Simulation summary

orthorhombic TaW₄Nb [Cmm2]
functional: HSE06 hybrid DFT
theoretical VBM–CBM gap: 0.00 eV

orthorhombic Mg₃HgS₂Se₂ [Pmm2]
functional: DFT (PBEsol)
static dielectric constant ε_0: 9.3

cubic HgGa₇ [Fm-3m]
functional: DFT (PBEsol)
density: 7.740 g cm⁻³
average distance from each atom to its closest neighbor: 2.967 angstrom
lattice constant a: 8.392 angstrom
avg. NN distance at the Hg site (12 neighbors): 2.967 angstrom

CrNi5 [F-43m]
functional: SevenNet-0 (machine-learned potential)
remark: not the ground state
longitudinal wave speed c_L in a polycrystal: 5.459 km s⁻¹
shear sound speed (polycrystalline): 2.679 km s⁻¹
Debye temperature Θ_D from the average sound velocity: 396.1 K

trigonal RaSr₂Se₃ [P-3m1], -1% biaxial strain in the (11-20) plane
functional: DFT (PBEsol)
strain energy per atom: 1.681 meV/atom
direction-averaged in-plane stress σ_ip (positive for tension): -0.844 GPa

rhombohedral Hf₂Mo₃Cr [R-3m]
functional: r2SCAN meta-GGA
volume: 17.1 Å³ per atom

Pb3HgS2Se2 [R3m]
functional: SevenNet-0 (machine-learned potential)
remark: without LO-TO splitting
highest optical phonon frequency at Γ: 214 1/cm

monoclinic ScGaN₂ [P2/m], -1.2% biaxial strain in the (100) plane
functional: DFT (PBEsol)
theoretical minimum direct band gap: 1.276 eV

tetragonal NiCuAl₂ [I-4m2]
functional: EAM (force field)
remark: doubtful: it relaxed to a cell whose proportions differ from the given one's by over 8%
min. optical phonon freq. at Γ (imag. as negative): 141.4 1/cm

tetragonal Pb₂SeTe [P4/nmm], +1.6% biaxial strain in the (001) plane
functional: DFT (PBEsol)
volume: 31.9 Å³ per atom

trigonal NaLiCdO₂ [P3m1], +1.5% biaxial strain in the (11-20) plane
functional: MACE-MPA-0 (machine-learned potential)
strain energy per atom: 1.955 meV/atom
direction-averaged in-plane stress σ_ip (positive for tension): 1.550 GPa

CdI2-type silicon(IV) sulfide, +1.2% shear strain between [11-20] and [0001]
functional: HSE06 hybrid DFT
theoretical VBM–CBM gap: 2.25 eV